Simulation summary

KB3H8 [P21/m], holes
functional: HSE06 with spin–orbit coupling
Seebeck coefficient S at T = 600 K and doping concentration 1e+18 cm⁻³: 824 uV/K
Seebeck coefficient S at T = 600 K and doping concentration 1e+19 cm⁻³: 626 uV/K
Seebeck coefficient S at T = 600 K and doping concentration 1e+20 cm⁻³: 428 uV/K
Seebeck coefficient S at T = 600 K and doping concentration 1e+21 cm⁻³: 231 uV/K

Sc2PtAl3 [R-3m, no. 166]
functional: DFT-r2SCAN
Vzz(Pt): 6.69 ×10²¹ V/m²
Pt-site field-gradient asymmetry parameter: 0.00